Formula  Space group  Theory  Remark  Result
V3Rh  Immm, no. 71  r2SCAN meta-GGA  -  V 3d partial density of states at the Fermi level per eV per V atom 0.81; Rh 4d partial density of states at the Fermi level per eV per Rh atom 0.53
BaPd2Al  Pmmn, no. 59  r2SCAN meta-GGA  -  bulk elastic modulus 55 GPa
plutonium diboride  P6/mmm, no. 191  r2SCAN meta-GGA  -  Pu spin moment magnitude (with SOC) 3.90 Bohr magnetons
BaCr4Sb2O12  I4/m, no. 87  r²SCAN+U  -  absolute value of eQV_zz/h at the chromium nucleus 4.81 MHz; highest nuclear quadrupole resonance frequency of chromium 2.74 MHz; Sb-site Vzz 4.99 ×10²¹ V/m²; η of the EFG at Sb 0.31; absolute value of eQV_zz/h at the antimony nucleus 65.5 MHz; highest nuclear quadrupole resonance frequency of antimony 19.3 MHz
Ni-MOF-74 (C8H2Ni2O6)  -  r²SCAN+rVV10  -  hole effective mass in the ab plane 36 m_0
Rb3NiO3  C2/m, no. 12  r²SCAN+U shifted to the HSE06 gap  -  direct absorption edge (α = 1 μm⁻¹) 3.15 eV; calculated onset energy in excess of the band gap Eg 0.32 eV; direct absorption edge (α = 10 μm⁻¹) 3.47 eV; coefficient of direct absorption for 589 nm light 0.00 per μm; ideal solar cell efficiency for a 0.5 μm thick absorber with direct absorption only 3.5 %
ScRh2Ge  I4/mmm  r2SCAN meta-GGA  -  average interband ε₂ between 800 and 2500 nm 13
K2PuF7  C2/c, no. 15  HSE06 hybrid DFT  -  calculated Eg 3.21 eV
Ca4Ag5Zn2  P2/m, no. 10  r2SCAN meta-GGA  -  number of electrons in occupied 4d states per Ag atom 9.9; Ag 4d-band center vs. EF (occupied states) -5.10 eV; number of electrons in occupied 3d states per Zn atom 10; Zn 3d-band center vs. EF (occupied states) -7.57 eV
BaAs  Immm, no. 71  r²SCAN+rVV10  -  hole effective mass along a 0.40 m_0; hole effective mass along the c axis 0.55 m_0; m*h,b 0.76 m_0
Li6Bi2O7  P21/c  r2SCAN meta-GGA  -  g(EF) 0.023 per eV per atom
LiAcNH  P4/nmm, no. 129  r2SCAN meta-GGA  -  number of electrons in occupied 6d states per Ac atom 1.6; Ac 6d-band center vs. VBM (occupied states) -2.26 eV; number of electrons in occupied 5f states per Ac atom 0.5; Ac 5f-band center vs. VBM (occupied states) -2.18 eV; number of electrons in occupied 2p states per N atom 4.0; N 2p-band center vs. VBM (occupied states) -1.32 eV
Sr2PtBi2  C2/m, no. 12  r²SCAN+rVV10  -  ΔHf -0.88 eV/atom
C8H20AlNO  P-1, no. 2  r²SCAN+rVV10  -  mean Bader basin volume V_Bader of N 10.7 Å³; mean Bader basin volume V_Bader of H 7.0 Å³; mean Bader basin volume V_Bader of Al 4.7 Å³; mean Bader basin volume V_Bader of C 10.3 Å³; mean Bader basin volume V_Bader of O 12.9 Å³
V5PdPt4  P4/mmm, no. 123  r2SCAN meta-GGA  metallic, and in good metals electrons carry most of the heat  Pugh's ratio B/G 1.70; longitudinal wave speed cL 5.30 km/s; transverse sound velocity 3.05 km/s; mean sound velocity vm 3.38 km/s; Debye temperature 416 K; minimum lattice contribution to the thermal conductivity 1.1 W/(m·K)
CsLiAc2S4  Cmcm  r²SCAN+rVV10  -  electron mass parallel to the a-axis 0.37 m_0; electron effective mass along the b axis 0.78 m_0; electron mass parallel to the c-axis 1.7 m_0
MnH2Cl2  C2/m, no. 12  r²SCAN+U+rVV10 shifted to the HSE06 gap  -  n(589 nm) at 7° from c 1.64; n (E ∥ b, λ = 589 nm) 1.68; refractive index n for 589 nm light polarised nearly normal to the b–c plane 1.71
FeRhIr2  I-4m2, no. 119  r2SCAN meta-GGA  -  mean atomic volume 13.6 A^3/atom
WRh2Pt4  C2/m, no. 12  r2SCAN meta-GGA  -  DOS at the Fermi level (SOC included) 0.71 per eV per atom; atomisation energy per atom including spin-orbit effects 5.74 eV/atom
Ni2PdTe3  P21/m, no. 11  r²SCAN+rVV10  -  unscreened plasma energy of the conduction electrons 3.26 eV; smallest principal value of unscreened ħω_p 2.69 eV; lowest-energy plasmon 17.20 eV; plasmonic quality factor −ε1/ε2 at 633 nm 0.62; percentage of solar radiation absorbed by an opaque slab 40 %; visible transmittance T_vis at a film thickness of 10 nm 39 %
Cs2VCl4  I4/mmm, no. 139  HSE06 hybrid DFT  -  calculated smallest valence-to-conduction band separation at the same k-point 4.07 eV
Ca5MgGa6  Immm, no. 71  r2SCAN meta-GGA  -  g(EF) 0.31 per eV per atom
YCo2Al3  Imma, no. 74  r2SCAN meta-GGA  -  ΔHf -0.44 eV/atom
Tl3Ce3US8  R-3m, no. 166  r²SCAN+rVV10  -  onset of opposite-spin states below the top of the valence band 1.21 eV; width of the fully spin-polarized energy window above the CBM 0.76 eV
Mg4Pt5In  P4/mmm, no. 123  r2SCAN meta-GGA  -  ε″ (interband, 3 eV) 11; ε″ (interband, 5 eV) 5.7
V5S6  P-31c, no. 163  r2SCAN meta-GGA  -  Pugh's ratio B/G 1.35; longitudinal wave speed cL 6.62 km/s; transverse sound velocity 4.04 km/s; mean sound velocity vm 4.46 km/s; Debye temperature 524 K; minimum lattice contribution to the thermal conductivity 1.3 W/(m·K)
La2PdN2  I4/mmm, no. 139  r2SCAN meta-GGA  -  calculated smallest valence-to-conduction band separation at the same k-point 0.36 eV
TiMn2Pt9  P4/mmm, no. 123  r2SCAN meta-GGA  -  g(EF) 0.80 per eV per atom
Ba5Ag2Au  C2/c  r2SCAN meta-GGA  -  average Bader charge of Ba 0.97 e; average Bader charge of Ag -1.62 e; average Bader charge of Au -1.60 e
Sr3Al2P4  C2/c, no. 15  r²SCAN shifted to the HSE06 gap  -  n(589 nm) at 34° from c 2.96; real part of the refractive index at 589 nm with the electric field 35° off the a axis 3.03; n (E ∥ b, λ = 589 nm) 3.09
C16H18NPS2  P-1  r²SCAN+rVV10  -  closest P–S contact distance 1.96 Å
CsCl-type CaTl  -  r2SCAN meta-GGA  -  ε″ (interband, 3 eV) 7.7; ε″ (interband, 5 eV) 6.0